First-principles data

Calculations on a Zn atom (bonded to 4 O; 2.79 Å from the defect) at interstitial H (charge +1; as a hydroxyl; nearest metals Zn at 2.3 Å, Zn at 2.4 Å, Zn at 2.5 Å, Zn at 2.6 Å and Zn at 2.7 Å) in a-In-Zn-O (cation ratio In:Zn = 1:3) with DFT (r2SCAN) (remark: not checked against measurements; a learned potential made the glass; without the cell's charged background, about 0.2 eV higher per unit of positive charge; with the core hole its sign may differ) yield a Zn 1s binding energy shift in the initial-state approximation, relative to the Zn mean in the pristine film of 0.00 eV and an initial-state chemical shift of the Zn 1s XPS binding energy from the same atom's defect-free value of 0.07 eV.